{"formula": "TaNbMoRh", "sg": "No. 99", "xc": "r²SCAN", "enthalpy of formation [eV/atom]": -0.3}
{"formula": "KCuMnTe3", "sg": "No. 11", "xc": "r²SCAN+rVV10", "Mn-projected spin moment magnitude from a calculation with spin-orbit coupling [μ_B]": 3.81, "total spin moment M_spin with spin–orbit coupling (SOC) [μB per formula unit]": 3.30}
{"formula": "BaMgAlGe2", "sg": "No. 119", "xc": "r²SCAN", "Re(ε) at 633 nm": 12, "imaginary part of the dielectric constant at a wavelength of 633 nm": 16}
{"formula": "Ca2Ag2BiSb", "sg": "No. 6", "xc": "r²SCAN+rVV10", "calculated E_gap [eV]": 0.0}
{"formula": "K2CaPu3O12", "sg": "C2/m", "xc": "r²SCAN", "total spin moment M_spin with spin–orbit coupling (SOC) [μB per formula unit]": 3.77}
{"formula": "SrPtAuGa2", "sg": "No. 129", "xc": "r²SCAN", "modulus of rigidity (G) [GPa]": 20.9, "elastic modulus (E) [GPa]": 58.3, "Poisson's ratio": 0.40, "theoretical density [g/cm³]": 9.98, "bulk modulus B [GPa]": 92.2, "universal elastic anisotropy index": 1.5}
{"formula": "La6BO6N3", "sg": "No. 63", "xc": "r²SCAN", "number of electrons in occupied 2p states per O atom": 4.8, "centre of gravity of the occupied O 2p states with respect to the top of the valence band [eV]": -2.53, "number of electrons in occupied 2p states per N atom": 4.0, "centre of gravity of the occupied N 2p states with respect to the top of the valence band [eV]": -1.94}
{"formula": "Rb5ClF4", "sg": "No. 12", "xc": "r²SCAN+rVV10", "E above hull [meV atom⁻¹]": 33, "cohesive energy Ec [eV/atom]": 3.66, "theoretical density [g/cm³]": 3.71}
{"formula": "SrSn2Se4", "sg": "No. 63", "xc": "r²SCAN+rVV10", "C_abs/V of a small sphere in water (400–700 nm) [μm²/μm³]": 7.5, "C_abs/V of a small sphere in water (700–1350 nm) [μm²/μm³]": 7.0}
{"formula": "VRuPd", "sg": "No. 36", "xc": "r²SCAN", "CIELAB lightness L*": 84, "CIELAB a*": 1, "b* value": 0.00, "chroma in the CIE L*a*b* colour space": 1}
{"formula": "CuP2", "sg": "No. 15", "xc": "r²SCAN", "first-neighbor distance r(P–P) [Å]": 2.20, "minimum copper–phosphorus bond distance d_min [Å]": 2.33}
{"formula": "Ba3Au2", "sg": "R-3m", "xc": "r²SCAN+rVV10", "optical reflectivity R at 450 nm [%]": 72, "optical reflectivity R at 550 nm [%]": 68, "optical reflectivity R at 633 nm [%]": 68, "optical reflectivity R at 650 nm [%]": 68}
{"formula": "Ba4SeCl6", "sg": "No. 44", "xc": "r²SCAN+rVV10", "a-axis electron effective mass [m_0]": 0.81, "effective electron mass in the c direction [m_0]": 1.0, "electron mass parallel to the b-axis [m_0]": 1.2}
{"formula": "K3AmF8", "sg": "No. 139", "xc": "r²SCAN", "effective mass of conduction electrons within the a–b plane [m_0]": 18}
{"formula": "Rb2TlFeCl6", "sg": "R-3m", "xc": "r²SCAN+U+rVV10", "ΔE to next VB (same spin) [eV]": 0.57}
{"formula": "C6H18FeHgN4Sb2Se5", "sg": "P-1", "xc": "r²SCAN+rVV10 shifted to the HSE06 gap", "RI (long-wavelength limit)": 2.31, "electronic contribution to the dielectric constant": 5.35, "real part of the complex refractive index at 589 nm": 2.51, "long-wavelength Δn": 0.252, "double refraction for 589 nm light": 0.377, "absorption threshold for vertical transitions at α = 1 μm⁻¹ [eV]": 2.44}
{"formula": "LaYRh4In2", "sg": "No. 187", "xc": "r²SCAN", "calculated E_gap [eV]": 0.0}
{"formula": "Na3NpO4(OH)2·2H2O", "sg": "P21/c", "xc": "r²SCAN", "energy separation between the two lowest conduction bands [eV]": 0.00, "effective mass of holes [m_0]": 5.7, "effective hole mass for density of states calculations [m_0]": 5.0, "effective density of states in the valence band at 300 K [cm⁻³]": 2.8e+20, "VB1–VB2 splitting [eV]": 0.08}
{"formula": "CeOI", "sg": "No. 129", "xc": "r²SCAN+rVV10", "Ce-projected spin moment magnitude from a calculation with spin-orbit coupling [μ_B]": 0.93, "total spin moment M_spin with spin–orbit coupling (SOC) [μB per formula unit]": 0.99}
{"formula": "NbPdSn", "sg": "No. 194", "xc": "r²SCAN", "average volume per atom [Å³ per atom]": 18}
{"formula": "Ba7In3N2", "sg": "Cmmm", "xc": "r²SCAN", "PDOS(EF) of barium 5d orbitals per eV per atom of Ba": 0.29, "PDOS(EF) of indium 5s orbitals per eV per atom of In": 0.016, "PDOS(EF) of indium 5p orbitals per eV per atom of In": 0.79, "PDOS(EF) of nitrogen 2p orbitals per eV per atom of N": 0.071}
{"formula": "marcasite-type OsSb2", "xc": "r²SCAN", "average electron effective mass [m_0]": 0.68}
{"formula": "Li2Ba2CeSe5", "sg": "No. 12", "xc": "r²SCAN + spin-orbit coupling", "r²SCAN energy gap with spin-orbit interaction [eV]": 0.72}
{"formula": "La4CICl4", "sg": "No. 12", "xc": "r²SCAN+rVV10", "average volume per atom [Å³ per atom]": 30}
{"formula": "Sr2ZnSbAs", "sg": "No. 36", "xc": "r²SCAN+rVV10", "VB1–VB2 splitting [eV]": 0.38}
{"formula": "Nb2OsB2", "sg": "No. 128", "xc": "r²SCAN", "intraband plasma frequency [eV]": 2.88, "root-mean-square Fermi velocity [×10⁵ m/s]": 2.87, "ρ0λ product [×10⁻¹⁶ Ω m²]": 18.5, "minimum plasma frequency [eV]": 2.80, "largest principal value of ωp [eV]": 3.02, "ρλ along the most favorable axis [×10⁻¹⁶ Ω m²]": 16.4}
{"formula": "Ba3Se2S", "sg": "No. 71", "xc": "HSE06", "calculated minimum direct band gap [eV]": 3.07, "calculated Eg (with SOC) [eV]": 2.74, "calculated direct gap Eg,dir with spin-orbit coupling included [eV]": 2.93}
{"formula": "FeRh3Ir4", "sg": "No. 12", "xc": "r²SCAN", "average volume per atom [Å³ per atom]": 14}
{"formula": "V2Ru", "sg": "No. 164", "xc": "r²SCAN", "average volume per atom [Å³ per atom]": 13}
{"formula": "C26H30N12O8", "sg": "No. 2", "xc": "r²SCAN+rVV10", "calculated E_gap [eV]": 2.6}
{"formula": "BaCaAsH", "sg": "No. 186", "xc": "r²SCAN+rVV10", "average volume per atom [Å³ per atom]": 28}
{"formula": "Cs5Eu2F13", "sg": "C2/m", "xc": "HSE06", "calculated E_gap [eV]": 0.6}